{"compound": "Ac2SbTe", "space_group": "I41/amd", "method": "DFT (PBEsol)", "net magnetic moment [μB per atom]": 0.00}
{"compound": "Ca2Pd2Cd", "space_group": "#71", "method": "r2SCAN meta-GGA", "net magnetic moment [μB per atom]": 0.00}
{"compound": "ThCoSn", "space_group": "#189", "method": "r²SCAN+rVV10", "net magnetic moment [μB per atom]": 0.00}
{"compound": "SrMgH4", "space_group": "Cmc21", "method": "r2SCAN meta-GGA", "net magnetic moment [μB per atom]": 0.00}